Computed values

[r²SCAN] V4FeS8 [F-43m] (remark: doubtful: it includes the strain energy of another functional's geometry): formation enthalpy = -1.01 eV per atom
[GGA-PBE] HfZrTi2O8 [Cmm2]: formation enthalpy = -3.24 eV per atom
[GGA-PBE] TiMg [R-3m]: formation enthalpy = 0.19 eV per atom
[DFT-LDA] ZnSb2P2I2 [R3m]: formation enthalpy = -0.08 eV per atom
[GGA-PBEsol] LuTaS2Se2, free-standing 2D crystal (remark: doubtful: it includes the strain energy of another functional's geometry): formation enthalpy = -1.21 eV per atom
[DFT-LDA] Pt3S2Se4 [C2/m] (remark: doubtful: it includes the strain energy of another functional's geometry): formation enthalpy = -0.45 eV per atom
[GGA-PBE] NaBiTi2O6 [P4/mmm] (remark: doubtful: it includes the strain energy of another functional's geometry): formation enthalpy = -2.34 eV per atom
[LAK] TaMoCSi [R3m] (remark: doubtful: it includes the strain energy of another functional's geometry): formation enthalpy = -0.13 eV per atom